Compound  Case  Method  d(In-Sb) of the new bond, product [angstrom]  d(C-In) of the new bond, product [angstrom]
unpassivated clean InSb(110) surface  reaction In(CH3)3(g) → In(CH3)2* + CH3* (dissociative adsorption; In(CH3)2 goes to the Sb atom and CH3 to the In atom) at two bonded surface atoms (bare In and bare Sb), 1.80 nm² cell  r2SCAN+rVV10  2.80  2.18